Simulation summary

Ru2Rh in P63/mmc; DFT (PBEsol); phonon-limited basal-plane resistivity at room temperature: 7.886 μΩ cm; phonon-limited electrical resistivity ρ$_{c}$ at room temperature: 8.524 μΩ cm; λ$_{e}$-ph: 0.421; electronic MFP λ$_{e}$ (T = 300 K): 6.989 nm
PtAl in P4/mmm; HSE06 hybrid DFT (remark: without LO-TO splitting); highest-frequency Γ mode without LO–TO splitting: 219 cm^-1
Na$_{2}$RbCsSeTe in P4mm; r2SCAN meta-GGA; average volume per atom: 35.7 Å³/atom
HgMg$_{3}$O$_{4}$ in P4/nmm; r2SCAN meta-GGA; N(E) within ~0.4 eV of E$_{F}$: 0.036 states/eV per atom